Computed values

crystal	case	method	mean bond length from Co to the ligand's sulfuryl O [Å]	⟨r(Co–O_OH)⟩ [Å]	mean Co–O(water) bond distance [Å]	no. of H-bonds donated to outer H₂O	number of hydrogen bonds donated to the solute by outer-shell water molecules
[Co(SO4)(OH)(H2O)4]⁻(aq)	octahedral, quartet, ligand bound by 1 sulfuryl O; ligand, in any protonation state: sulfate	B3LYP-D4/C-PCM with 12 explicit outer waters	2.107	2.036	2.179	6	8